Computed values

Calculations on the (010) surface of LiGaS2 (space group Pna21) (7.9 Å film) with LDA yield an EA of 3.76 eV.

Calculations on Ga2AlN3 (space group Cm, #8) with PBEsol yield a lattice constant a of 16.40 Å, a lattice parameter b of 3.158 Å, a unit cell dimension c of 5.126 Å and a lattice angle β of the conventional cell of 90.03 °.

Calculations on an isolated sheet of Ga3SeS2 (space group C2/m, #12) (3L) with r2SCAN+rVV10 yield an ionization potential of 5.85 eV.

Calculations on Mg2SiGeAs4 (space group I-4, #82) with r2SCAN+rVV10 yield an electron band mass of 0.52 m_e.

Calculations on the In5PAsSb3 (11-20) surface (space group R3m, #160) (8.9 Å thick film) with PBEsol+D3(BJ) yield an EA of 3.79 eV.

With r2SCAN, we obtain for BaSr2CdFe2O6 (space group Cm, #8) a total magnetic moment per atom of 0.63 Bohr magnetons per atom.

Calculations on the α-molybdenum disilicide (001) surface (15.6 Å thick film) with PBEsol yield a γ_surf of 2.62 J/m².

Calculations on the (010) surface of CoPt2Al2 (space group Imm2) (5.6 Å film) with PBE yield a γ_surf of 1.72 J/m².

With r2SCAN, we obtain for cesium on the potassium site (CsK) in cubic potassium fluorosilicate (space group Fm-3m, #225) (1 of 8 replaced) a substitution energy E_sub of 0.23 eV.

Calculations on an isolated sheet of TaSSe (space group P63mc, #186) (3L) with vdW-DF-C09 yield a density of states within about 0.2 eV of the Fermi energy of 0.809 states/eV per atom.

Calculations on GeSb2S2Te2 (space group R3m, #160) with LDA yield an incompressibility of 48 GPa.

Calculations on InGaAlN3 (space group Cm) with PET-MAD-S 1.6 (machine-learned potential) yield a lowest optical-branch frequency at the BZ center (negative for an imaginary mode) of 137.8 cm⁻¹.

Calculations on the (111) surface of FeIr3 (space group Pm-3m) (8.7 Å film) with PBE (remark: doubtful) yield a work function Φ of 5.41 eV.

Calculations on the (010) surface of MnP-type CrP (space group Pnma) (7.5 Å film) with PBEsol (remark: doubtful) yield a γ_surf of 2.48 J/m².

Calculations on the TiNbSi4 (110) surface (space group F222, #22) (4.1 Å thick film) with PBEsol yield a ⟨d_NN⟩ of 2.491 Å, a slab thickness between the outermost nuclei of 2.277 Å and a minimum atomic pair distance r_min of 2.449 Å.

Calculations on the TaMn2Al (110) surface (space group Fm-3m, #225) (6.3 Å thick film) with PBEsol yield a ⟨d_NN⟩ of 2.537 Å, a slab thickness between the outermost nuclei of 4.339 Å and a minimum atomic pair distance r_min of 2.519 Å.

Calculations on the Pt2SeTe3 (010) surface (space group Cm, #8) (6.0 Å thick film) with PBE yield a density of states within about 0.2 eV of the Fermi energy of 0.444 states/eV per atom.

With r2SCAN, we obtain for cesium germanium trichloride (CsGeCl3) (space group P21/m, #11) a computed E_g of 4.21 eV.

Calculations on the (100) surface of CuAlH4 (space group Cmmm) (8.8 Å film) with PBE+D3(BJ) (remark: doubtful: it includes the strain energy of another functional's geometry) yield a γ_surf of 1.23 J/m².

Calculations on bismuth on the silicon site (BiSi) (site 1 of 5) in GeSi5C5Sn (space group P3m1, #156) (1 of 20 replaced) with PBE yield a substitution energy E_sub of 4.77 eV.

With r2SCAN, we obtain for the Mg2Hg2ZnTe5 (010) surface (space group Cm, #8) (4.5 Å thick film) a computed E_g of 2.29 eV.

Calculations on the (100) surface of Ga3Al2Sb5 (space group Imm2) (4.3 Å film) with PBEsol yield a γ_surf of 0.50 J/m².

Calculations on a (001) film of NbC (about 11 Å thick, with Mo for the outermost Nb) with r2SCAN yield a work function Φ of 4.26 eV.

Calculations on an isolated sheet of HfZrSe2Te2 (space group Pm, #6) (1L) with PBE (remark: doubtful) yield a work function Φ of 4.32 eV.